* GaAlO3 in R3m: rSCAN mean atomic volume 9.6 A^3/atom
* SiGe in Imm2: PW91 electron band mass 0.26 m_e
* PbSn4S5 in I4/mmm, -0.8% biaxial strain in the (001) plane: WC mean atomic volume 24.2 A^3/atom
* Ba2ZrSnO6 in Fm-3m: BLYP mean atomic volume 15.6 A^3/atom